First-principles data

According to LAK on r2SCAN geometries, an O atom (bonded to 2 In and 2 Ga; 2.44 Å from the defect) at an O vacancy (charge 0; the missing O was bonded to 1 In, 1 Ga and 1 Zn; nearest metals In at 1.8 Å, Zn at 1.9 Å, Ga at 2.3 Å, In at 2.9 Å and In at 3.5 Å) in am-InGaZnO4 (remark: such values missed their lab check; a learned potential made the glass) has a ¹⁷O C_Q of 3.32 MHz.